WC gives Ba6ScPbO2 [Fm-3m] (remark: doubtful: it includes the strain energy of another functional's geometry) a Ba3ScO–Ba3PbO mixing energy (Pm-3m endmembers as reference) of 38.93 meV per atom.